Within r²SCAN+rVV10, the (01-12) surface plane of rhombohedral Br6HfMg (space group R-3, rhombohedral) is found to have an adsorption energy of CO by the try's functional of -0.61 eV.
Within r²SCAN+rVV10, the (100) surface plane of tetragonal Br4PdTl2 (space group P4/mmm, tetragonal) is found to have an adsorption energy of CO by the try's functional of -0.178 eV and a length of the adsorbed CO's bond of 1.126 Å.
Within r²SCAN, the (100) surface plane of monoclinic SrMgF4 (strontium magnesium tetrafluoride) (space group P21, monoclinic) is found to have an adsorption energy of CO by the try's functional of -0.218 eV and a length of the adsorbed CO's bond of 1.123 Å.
The (11-2) surface plane of monoclinic CaF5Lu (space group C2/c, monoclinic) was studied in r²SCAN, where its adsorption energy of CO by the try's functional equals -0.445 eV and its length of the adsorbed CO's bond equals 1.120 Å.
Within r²SCAN+rVV10, the (20-1) surface plane of monoclinic Li2PdBr4 (lithium tetrabromopalladate) (space group C2/m, monoclinic) is found to have an adsorption energy of CO by the try's functional of -0.427 eV and a length of the adsorbed CO's bond of 1.133 Å.
Within r²SCAN+rVV10, the (100) surface plane of tetragonal Br5Cs3Pd (space group P4/mbm, tetragonal) is found to have an adsorption energy of CO by the try's functional of -0.264 eV and a length of the adsorbed CO's bond of 1.134 Å.
Within r²SCAN+rVV10, the (31-1) surface plane of monoclinic Br8Rb2Sn3 (space group C2/m, monoclinic) is found to have an adsorption energy of CO by the try's functional of -0.221 eV and a length of the adsorbed CO's bond of 1.125 Å.
Within r²SCAN+rVV10, the (0001) surface of PdTl2As (space group R3m) is found to have an adsorption energy of CO by the try's functional of -0.12 eV.